According to the Boltzmann equation for a metal (r2SCAN, scaled by Ziman's formula, with PBEsol's spin-orbit correction), Pt7Sb (Fm-3m) has a phonon-limited resistivity at 77 K by Ziman's formula in r2SCAN, with any correction for spin-orbit coupling of 15.51 μΩ cm.
At the DFT-r2SCAN level, Ca2Au3Ga2 intermetallic (Cmcm) shows a bulk modulus of 76 GPa.
At the anisotropic Eliashberg theory in r2SCAN level, Sc5ZrN6 (scandium zirconium nitride) (C2/m) shows a superconducting temperature by anisotropic Eliashberg theory in r2SCAN, with any correction for spin-orbit coupling of 0.0 K.
At the r2SCAN+rVV10 level, Cu2ZnSnTe2Se2 (C2) shows a formation energy of -0.34 eV per atom.
At the r2SCAN+rVV10 level, pyrite-type CdS2 shows a density of 4.66 g/cm³, an energy above competing phases of 20 meV/atom and a cohesive energy of 3.00 eV/atom.
According to Boltzmann equation in r2SCAN, In3AlBi4 intermetallic (P-43m) (remark: without scattering by electrons; metallic, and in good metals electrons carry most of the heat; the lattice part leaves out scattering by electrons, so may be too high) has a ratio of the best direction's lattice thermal conductivity to the worst's at 300 K by the Boltzmann equation in r2SCAN of 1.00, a lattice thermal conductivity in its worst direction at 300 K by the Boltzmann equation in r2SCAN of 5.81 W/(m K) and a mean lattice thermal conductivity in r2SCAN at 300 K of 5.81 W/(m K).
At the r2SCAN+rVV10 level, Ca4TeSe3 (R3m) shows a lattice thermal conductivity along a at 300 K by the Boltzmann equation in r2SCAN of 2.95 W/(m K), a lattice thermal conductivity along b at 300 K by the Boltzmann equation in r2SCAN of 2.95 W/(m K), a lattice thermal conductivity along c at 300 K by the Boltzmann equation in r2SCAN of 1.26 W/(m K), a free path beyond which half of the heat is carried at 300 K by the Boltzmann equation in r2SCAN of 11.4 nm, a mean lattice thermal conductivity with one isotope of each element at 300 K by the Boltzmann equation in r2SCAN of 2.42 W/(m K) and a share of the heat-carrying phonons' scattering that is by four-phonon collisions at 300 K by the Boltzmann equation in r2SCAN of 12.2 %.
At the r2SCAN+rVV10 level, ZrSnO4 (zirconium tin oxide) (Cmmm) shows a density of 6.10 g/cm³, an energy above competing phases of 48 meV/atom and a cohesive energy of 6.30 eV/atom.
At the DFT-r2SCAN level, the (1 0 1) facet of Sc4TaN5 (scandium tantalum nitride) (C2/m) shows a work function of 2.11 eV.
At the r2SCAN+rVV10 level, Co4InAs3 (cobalt indium arsenide) (P-6m2) shows a formation energy of -0.07 eV per atom.
According to DFT-r2SCAN, the (0 0 1) facet of CaFe2O4-type NaTi2O4 has a work function of 2.97 eV.
According to DFT-r2SCAN, Sr3In11 intermetallic (Immm) has a density of 6.36 g/cm³, an energy above competing phases of 7 meV/atom, a cohesive energy of 2.69 eV/atom and a states at Fermi level of 0.38 per eV per atom.
At the r2SCAN+rVV10 level, the (1 0 2) facet of Y3Ni4Zn2 intermetallic (Amm2) (spin polarisation off) shows a surface energy of 1.50 J/m².
According to DFT-r2SCAN, RhGa2Si2 (C2/m) has a rise of the highest Raman-active line for 1% of linear compression of 22.2 cm⁻¹.
At the anisotropic Eliashberg theory in r2SCAN level, V2BC (Cmcm) shows a superconducting temperature by anisotropic Eliashberg theory in r2SCAN, with any correction for spin-orbit coupling of 9.3 K.
According to an independent-particle absorption spectrum (r2SCAN+rVV10, shifted to HSE06's gap), Mg3ZnO4 (magnesium zinc oxide) (Pm-3m) has a long-wave birefringence by independent particles of 0.000, a spread of the onset of absorption between polarisations of 0.00 eV, a long-wave refractive index by independent particles of 1.79, an electronic permittivity by independent particles of 3.19 and a calculated height of the onset of absorption above the band gap of 1.11 eV.